Computed values

[r2SCAN+rVV10] C20H20AsF6O4S12 [P-1]: ε2 at 0.5 eV excluding the intraband (Drude) term = 0.03, ε2 at 0.75 eV excluding the intraband (Drude) term = 0.00, ε2 at 1 eV excluding the intraband (Drude) term = 0.00, ε2 at 1.25 eV excluding the intraband (Drude) term = 0.05, ε2 at 1.5 eV excluding the intraband (Drude) term = 0.71, ε2 at 2 eV excluding the intraband (Drude) term = 0.11
[DFT-r2SCAN] tetragonal Hf2Ru3Sn [P4/mmm]: average imaginary part of the interband relative permittivity (800–2500 nm) = 22
[r2SCAN+U] cubic Sr4Ta3VO12 [Im-3m]: DOS at EF with SOC = 0.13 per eV per atom
[DFT-r2SCAN] triclinic NaSrP3O9 [P-1]: mean atoms-in-molecules (AIM) basin volume for Na = 8.5 Å^3, mean atoms-in-molecules (AIM) basin volume for Sr = 16.6 Å^3, mean atoms-in-molecules (AIM) basin volume for P = 2.9 Å^3, mean atoms-in-molecules (AIM) basin volume for O = 16.7 Å^3
[r2SCAN+U+rVV10] tetragonal Rb2MnBr4 [I4/mmm]: bulk modulus K = 21 GPa
[DFT-r2SCAN] monoclinic Ni4Zn3Ga2 [C2/m]: ε2 at 0.5 eV excluding the intraband (Drude) term = 50, ε2 at 0.75 eV excluding the intraband (Drude) term = 35, ε2 at 1 eV excluding the intraband (Drude) term = 18, ε2 at 1.25 eV excluding the intraband (Drude) term = 19, ε2 at 1.5 eV excluding the intraband (Drude) term = 15, ε2 at 2 eV excluding the intraband (Drude) term = 11
[r2SCAN+rVV10] C8H10N8O2 [P21/c]: ΔHf = -0.1 eV per atom
[DFT-r2SCAN] monoclinic YPt2Al3 [C2/m]: g(EF) = 0.42 per eV per atom
[DFT-r2SCAN] orthorhombic Y2Au4Ga5 [Fmmm]: ε1 at 633 nm = -11, Im(ε) at 633 nm = 30
[DFT-r2SCAN] rhombohedral Fe4Co8Ga3Ge [R-3m]: magnetic polarization J = 1.35 T, spin polarization of the density of states at the Fermi level = 40 %
[DFT-r2SCAN] TaCoIr [P63/mmc]: 400–700 nm absorption cross section per volume of a sphere in water in the small-particle limit = 7.6 μm²/μm³, 700–1350 nm absorption cross section per volume of a sphere in water in the small-particle limit = 3.1 μm²/μm³
[DFT-r2SCAN] TaW [Cmme]: reflectance at a wavelength of 450 nm = 52 %, reflectance at a wavelength of 550 nm = 54 %, reflectance at a wavelength of 633 nm = 57 %, reflectance at a wavelength of 650 nm = 58 %
[DFT-r2SCAN] MgFeIr2 [Fm-3m]: logarithmic volume derivative of the magnetic moment = 0.35, bulk modulus (K) = 210 GPa
[DFT-r2SCAN] monoclinic VMnNi4 [C2/m]: elastic stiffness constant C11 = 335 GPa, elastic stiffness constant C12 = 125 GPa, elastic stiffness constant C13 = 90.0 GPa, elastic stiffness constant C22 = 328 GPa, elastic stiffness constant C23 = 89.1 GPa, elastic stiffness constant C33 = 360 GPa
[r2SCAN+rVV10] triclinic AlP3N3HBr4Cl6 [P-1]: elastic stiffness constant C45 = 0.2 GPa, elastic stiffness constant C46 = 0.4 GPa, elastic stiffness constant C56 = -1.2 GPa
[DFT-r2SCAN] orthorhombic PdPt2Cu [Imma]: palladium 4d occupation number per atom = 9.3, Pd 4d-band center vs. EF (occupied states) = -2.97 eV, platinum 5d occupation number per atom = 9.0, Pt 5d-band center vs. EF (occupied states) = -3.30 eV, copper 3d occupation number per atom = 9.8, Cu 3d-band center vs. EF (occupied states) = -1.99 eV